Benchmark for InBr2 (Pnna)

Density
- calculated, HSE: 3.938 g/cm³
- calculated, r2SCANh: 4.17 g/cm³
- calculated, r2SCAN+rVV10: 4.4 g/cm³
- calculated, HSE06+D3: 4.27 g/cm³
- lab: 4.22 g/cm³ (orthorhombic, 298 K)